DFT results

DFT (LDA) run on kesterite Cu2ZnGeS4 (space group I-4), Sn substituting for Zn, 1 in 5 (remark: doubtful: it includes the strain energy of another functional's geometry) finished: substitution energy = 2.21 eV